First-principles data

Rb2Ni3PdF12 [R-3m] by r²SCAN+U -> electron effective mass m_n* (density of states) 13 m0, N_C (300 K) 1.2e+21 per cm³, energy of the next same-spin conduction band above the lowest conduction band 0.00 eV, energy separation to the opposite-spin conduction band minimum 0.02 eV, effective mass of holes 2.9 m0, density of states effective mass of holes 3.0 m0
Ce4Y2O11 [P-4m2] by DFT (r2SCAN) -> electron effective mass m_n* (density of states) 15 m0, N_C (300 K) 1.5e+21 per cm³, ΔE to next CB 0.00 eV, effective mass of holes 2.5 m0, density of states effective mass of holes 6.4 m0, VB effective density of states at 300 K 4e+20 per cm³
Be4Si2O7(OH)2 [Cmc21] by DFT (r2SCAN) -> electron effective mass m_n* (density of states) 0.53 m0, N_C (300 K) 9.6e+18 per cm³, ΔE to next CB 2.01 eV, effective mass of holes 4.4 m0, density of states effective mass of holes 10 m0, VB effective density of states at 300 K 7.9e+20 per cm³
MnSnO3 [R-3c] by r²SCAN+U -> electron effective mass m_n* (density of states) 0.27 m0, N_C (300 K) 3.5e+18 per cm³, energy of the next same-spin conduction band above the lowest conduction band 2.52 eV, effective mass of holes 3.1 m0, density of states effective mass of holes 6.7 m0, VB effective density of states at 300 K 4.3e+20 per cm³
Sr2La2O5 [Cmce] by DFT (r2SCAN) -> electron effective mass m_n* (density of states) 1.7 m0, N_C (300 K) 5.7e+19 per cm³, ΔE to next CB 0.56 eV, effective mass of holes 2.2 m0, density of states effective mass of holes 4.5 m0, VB effective density of states at 300 K 2.4e+20 per cm³
C6H13N3O9S2 [P-1] by r²SCAN+rVV10 -> electron effective mass m_n* (density of states) 8.7 m0, N_C (300 K) 6.4e+20 per cm³, ΔE to next CB 0.07 eV, density of states effective mass of holes 22 m0, VB effective density of states at 300 K 2.5e+21 per cm³, energy separation between the two highest valence bands 0.00 eV
Hg2VF8 [C2/m] by r²SCAN+U -> electron effective mass m_n* (density of states) 3.8 m0, N_C (300 K) 1.9e+20 per cm³, energy of the next same-spin conduction band above the lowest conduction band 0.04 eV, effective mass of holes 30 m0, density of states effective mass of holes 14 m0, VB effective density of states at 300 K 1.3e+21 per cm³
Fr2KMn2F7 [I4/mmm] by r²SCAN+U -> electron effective mass m_n* (density of states) 0.43 m0, N_C (300 K) 7.1e+18 per cm³, energy of the next same-spin conduction band above the lowest conduction band 1.10 eV, effective mass of holes 36 m0, density of states effective mass of holes 24 m0, VB effective density of states at 300 K 2.9e+21 per cm³